Calculated properties

We ran r2SCAN+rVV10 on ZnSi2Bi2 in P1 and found that its crystallographic density Dx is 7.27 g/cm^3, its signed distance to the hull of all other phases (positive above) is 81 meV atom⁻¹, its energy of cohesion is 3.20 eV per atom and its DOS at the Fermi level is 0.23 per eV per atom.
When Hf4PtSi5 in Pmmm (spin polarisation off) is calculated with r2SCAN meta-GGA, the crystallographic density Dx is 10.73 g/cm^3, the energy of cohesion is 6.24 eV per atom and the DOS at the Fermi level is 0.337 per eV per atom.
We ran r2SCAN meta-GGA on TiRu3B2 in Pmmn and found that its crystallographic density Dx is 9.19 g/cm^3, its signed distance to the hull of all other phases (positive above) is 72 meV atom⁻¹, its energy of cohesion is 6.48 eV per atom and its DOS at the Fermi level is 0.53 per eV per atom.
We ran r2SCAN+U on Lu2CuNiO5 in Pmc2_1 and found that its crystallographic density Dx is 8.03 g/cm^3, its signed distance to the hull of all other phases (positive above) is 211 meV atom⁻¹ and its DOS at the Fermi level is 0.14 per eV per atom.
When Cu4O in Pmmm is calculated with r2SCAN meta-GGA, the crystallographic density Dx is 8.03 g/cm^3, the signed distance to the hull of all other phases (positive above) is 36 meV atom⁻¹, the energy of cohesion is 3.96 eV per atom and the DOS at the Fermi level is 0.22 per eV per atom.
When BaYGe2 in P2_1/c is calculated with r2SCAN meta-GGA, the crystallographic density Dx is 5.44 g/cm^3, the signed distance to the hull of all other phases (positive above) is 49 meV atom⁻¹, the energy of cohesion is 4.28 eV per atom and the DOS at the Fermi level is 0.41 per eV per atom.
We ran r2SCAN meta-GGA on YCo10Al2 in Immm and found that its crystallographic density Dx is 7.44 g/cm^3, its signed distance to the hull of all other phases (positive above) is 85 meV atom⁻¹, its energy of cohesion is 4.64 eV per atom and its DOS at the Fermi level is 0.76 per eV per atom.
We ran r2SCAN+rVV10 on YC3N5 in P2_1/c and found that its crystallographic density Dx is 3.68 g/cm^3, its signed distance to the hull of all other phases (positive above) is 5 meV atom⁻¹ and its energy of cohesion is 6.32 eV per atom.